Calculated properties

Formula	Case	Theory	Remark	Result
inward diffusion of O at the Cu(100) surface	the most weakly bound atom of an adsorbed layer of 5.1 O atoms/nm² (3 per cell), with the others left on the surface, from its most stable site on the surface to that up to 2.15 Å deep	r2SCAN+rVV10 on rescaled rev-vdW-DF2 geometries	not checked against measurements	overall energy barrier without zero-point correction 1.76 eV
amorphous mixed oxide of indium, gallium and zinc in the atomic proportions 2:1:3	Zn atom (neighbours O at 1.87, 1.94, 1.97 and 2.03 Å; nearest metal Zn at 2.77 Å; 3.44 Å from the defect) at an O vacancy (charge +2; the missing O was bonded to 1 In and 3 Zn; nearest metals Zn at 1.9 Å, Zn at 2.1 Å, In at 2.5 Å, Zn at 2.6 Å and Zn at 3.1 Å)	LAK ΔSCF on r2SCAN geometries	not checked against measurements; a learned potential made the glass; without the cell's charged background, about 0.2 eV higher per unit of positive charge	core-electron binding energy shift ΔCEBE of Zn 2p from the Zn mean in the defect-free film -0.43 eV